crystal  symmetry  system  theory  lowest optical phonon at the zone centre (negative if imaginary) [cm⁻¹]
Ni₂V₃  I4/mmm  +1% [001] uniaxial strain  PET-OMat-S (machine-learned potential)  109.6